DFT results

- tetragonal La2NiAl4Ge2 (lanthanum nickel aluminum germanide) [No. 139]: PBEsol density of states N(E) averaged over approximately EF ± 0.2 eV 0.512 states/eV per atom, VRH shear modulus G 56.83 GPa, E_VRH 139.2 GPa, C11 155.2 GPa, C12 52.32 GPa, C13 37.98 GPa